1. face-centered cubic Pt: PBE density of states within about 0.4 eV of the Fermi energy 1.556 states/eV per atom, arithmetic mean of the Voigt and Reuss shear moduli 54.58 GPa, isotropic Young's modulus in the Voigt–Reuss–Hill (VRH) scheme 152.6 GPa, C11 307.9 GPa, C12 220.8 GPa, C44 63.46 GPa; vs observed: shear modulus 60.9 GPa (annealed), Young's modulus 168 GPa (293 K), C11 346.7 GPa (fcc, 298 K), C12 250.7 GPa (single crystal, 300 K), C44 76.5 GPa (fcc)
2. C<sub>2</sub>TaTi in P4/mmm, tetragonal: PBEsol electron-phonon resistivity at 300 K 13.6 μΩ-cm